Simulation summary

clean (0001) surface of titanium, surface Ti atom (bonded to 2 H and 11 Ti; 0.3 Å below the adsorbate-free surface's top heavy atom) beside reacted SiMe3(NHSiMe3) (split into C6H12NSi2 (on Ti) and 7 × H (on Ti)), coverage 0.84 per nm² by r2SCAN+rVV10 (remark: other products may be lower) → length of the shortest titanium–hydrogen bond 1.79 Å, maximum Ti–H bond length 1.81 Å, minimum Ti–Ti bond length 2.68 Å, longest Ti–Ti bond length 3.79 Å